Computed values

| formula | system | functional | remark | mean energy of the minority-spin Bi s level in the conduction band (above the valence band edge) [eV] | bottom of the minority-spin Bi s level in the conduction band (above the valence band edge) [eV] | top of the minority-spin Bi s level in the conduction band (above the valence band edge) [eV] | filling of the minority-spin Bi s level in the conduction band [%] | share on Bi of the minority-spin Bi s level in the conduction band [%] |
|---|---|---|---|---|---|---|---|---|
| 4H-SiC (space group P6₃mc) in which Bi replaces 2.08% of the Si atoms (1.0×10²¹ cm⁻³) | ordered neutral k-site dopants, 4 C neighbors, undoped-host lattice (r2SCAN), site sym. 3m, w/o SOC | r2SCAN | not checked against measurements; another form is close in energy, and other methods may prefer it; its carriers are neither clearly free nor bound | 2.66 | 2.29 | 2.87 | 37 | 29 |